Computed values

DFT-r2SCAN predicts that SrCaCuGe3 (Fmmm) has an absolute value of the nuclear quadrupole coupling constant of calcium of 0.050 MHz, a highest ν_NQR(Ca) of 0.010 MHz, an electric field gradient (EFG) V_zz at copper nuclei of 4.13 ×10²¹ V/m², an asymmetry parameter of the electric field gradient at Cu of 0.02, an absolute value of the nuclear quadrupole coupling constant of copper of 22.0 MHz and a highest ν_NQR(Cu) of 11.0 MHz.